DFT results

vdW-DF2 run on tetragonal V4Al5 (No. 139) finished: volume = 15 A^3/atom
HISS run on Zr2Fe3Si (P63/mmc), (10-10) surface, 8.5 Å film finished: calculated band gap = 0.0 eV
HSE06 run on monoclinic Nb5Al (No. 12), Cd incorporated on the Al sublattice, 1 in 4 finished: energy of substitution = 1.4 eV
PBEsol run on Co4NiAl5 (P4/mmm), (101) surface, 11.0 Å film finished: D(E) averaged from about 0.2 eV below to about 0.2 eV above EF = 0.646 states/eV per atom, spin polarization near EF = -2.76 %, max. atomic spin moment ms = 1.319 μ_B
LDA run on monoclinic P2Se (No. 11), Sb incorporated on the Se sublattice, 1 in 8 (remark: doubtful: the moment doesn't fit the electron count, so bands are partly filled on this k-mesh) finished: net spin magnetic moment per cell = 0.703 μ_B, max. atomic spin moment ms = 0.314 μ_B
HSE06 run on tetragonal SrLa3Zn2 (No. 123), Al incorporated on the Zn sublattice, 1 in 8 (remark: doubtful: it includes the strain energy of another functional's geometry) finished: energy of substitution = -0.3 eV
HISS run on (1 1 0)-oriented cubic CuZnBi surface (No. 216), 6.6 Å film finished: calculated band gap = 0.0 eV
PBEsol run on (1 0 0)-oriented orthorhombic BaCrO4 surface (No. 63), 7.7 Å film finished: valence band maximum below the vacuum level = 7.2 eV
PBEsol run on Sc3Pt2 (P-3m1), (10-10) surface, 3.9 Å film finished: E_vac − EF = 3.5 eV
vdW-DF-cx run on Na2ZrSe3 (C2/m), (010) surface, 17.9 Å film finished: EA = 4.5 eV
HSE06+D3 run on orthorhombic AlOCl (No. 29), nanosheet, 1 layer finished: calculated band gap = 5.9 eV
PBEsol run on TlMo2O2Cl7 (P-1), neutral Mo interstitial, 24-atom cell (remark: doubtful) finished: net spin magnetic moment per cell = 6 μ_B
SOGGA run on tetragonal MnGaGe (No. 129) finished: D(E) averaged from about 0.4 eV below to about 0.4 eV above EF = 0.579 states/eV per atom, spin polarization near EF = -41.36 %, max. atomic spin moment ms = 1.725 μ_B; vs lab value: ordered moment 1.66 μB (Cu2Sb type, for Mn, M(I) site)
r2SCAN run on (11-20)-oriented rhombohedral ordered In0.2Ga0.8As0.4Sb0.6 surface (No. 160), 4.3 Å film finished: calculated direct band gap = 1.703 eV
BLYP run on (11-20)-oriented hexagonal Nb4NiInC2 surface (No. 187), 4.7 Å film (remark: doubtful: it includes the strain energy of another functional's geometry) finished: surface energy γ = 1.8 J/m2
r2SCAN run on monoclinic Sn5Se5S (No. 12) finished: average distance d_avg from Sn to the 6 nearest atoms = 2.906 Å